DFT results

HSE06 hybrid DFT gives H interstitial in amorphous In-Sn-O (In:Sn = 5:1) (avg. over sites) (remark: a learned potential made the glass; not checked against measurements; leaves out levels buried in the valence band, so may be too shallow; some of its traps are shallow in r2SCAN, and may ionise in a larger cell) a filled Kohn-Sham defect level relative to the conduction band minimum, charge -1, as a hydroxyl beside two trapped electrons of -0.70 eV.

HSE06 hybrid DFT predicts that missing oxygen atom in amorphous In-Si-Zn oxide with In, Si and Zn in the atomic ratio 3:1:2 (avg. over sites) (remark: a learned potential made the glass; probably too shallow; leaves out levels buried in the valence band, so may be too shallow; some of its traps are shallow in r2SCAN, and may ionise in a larger cell) has an ε_def − E_CBM (occupied Kohn-Sham level), q = 0 of -1.24 eV.

r2SCAN meta-GGA gives oxygen vacancy in amorphous mixed In–Y oxide, metal ratio In:Y = 5:1 (avg. over sites) (remark: a learned potential made the glass; probably too shallow; leaves out levels buried in the valence band, so may be too shallow; some of its traps are shallow in r2SCAN, and may ionise in a larger cell) an ε_def − E_CBM (occupied Kohn-Sham level), q = 0 of -0.49 eV.